{"compound": "tetragonal Cl6Eu2Sn", "space_group": "No. 139", "method": "r²SCAN+rVV10, calibrated", "isomer shift of ¹¹⁹Sn [mm/s]": 4.38}